{"formula": "C8H10K2N2Zn", "sg": "C2/c", "xc": "r²SCAN+rVV10", "electron mass (along b) [m_e]": 2.8, "electron mass (at 10° from c) [m_e]": 6.8, "electron mass (at 10° from the normal to the bc plane) [m_e]": 10}
{"formula": "Cl6HoTb", "sg": "C2", "xc": "r²SCAN+rVV10", "electron mass (along b) [m_e]": 1.1, "electron mass (at 8° from [101]) [m_e]": 1.2, "electron mass (at 13° from [10−1]) [m_e]": 2.0}